Crystal & Space group & Method & Bulk modulus [GPa] \\
\hline
CaMg(PO₄)F & C2/c & r²SCAN & 103 \\